Simulation summary

* ordered LaPd2Ga0.5Al1.5 in P-4m2, no. 115, uniaxial [001] strain of -3.6%, laterally clamped: r2SCAN+SOC (remark: doubtful) E_strained − E_unstrained 10.94 meV per atom
* Mg2ZnAl in Amm2: SOGGA cell volume per atom 18 A^3/atom
* ordered AgAl0.25Ga0.75Te2 in C2, no. 5: PBEsol+D3 hole effective mass (harmonic mean over directions) 0.121 mₑ
* ScBi2FeO6 in R-3, no. 148: LAK magnetic moment per atom 0.5 μB per atom
* GdAu2Si2 in P4/nmm, no. 129: PBEsol enthalpy of formation -0.6 eV/atom
* Ca2BiTaO6 in C2/m, no. 12: PBEsol electron effective mass 0.47 mₑ
* ordered MnSe0.75S0.25 in P-43m, no. 215, cell parameters taken from Mg4Se3S: LDA DOS near EF (about ±0.2 eV) 0.517 states/eV per atom, spin polarisation near the Fermi level -49.67 %, maximum local spin moment 4.151 Bohr magnetons
* TiIrSi in Pnma, at 10 GPa: r2SCAN cell volume per atom 14 A^3/atom
* Na2LiPSe4 in I-4, no. 82: mBJ electron effective mass 0.79 mₑ
* IrAu5 in C2/m, no. 12: PBEsol cell volume per atom 16 A^3/atom
* Hf2PdAs4 in P-4m2, no. 115: TPSS DOS near EF (about ±0.2 eV) 0.349 states/eV per atom
* MgPb4S5 in R-3m, no. 166, -0.5% strain applied along the [11-20] axis: PET-MAD-S 1.6 (machine-learned potential) E_strained − E_unstrained 0.104 meV per atom, uniaxial tensile stress (negative in compression) -0.272 GPa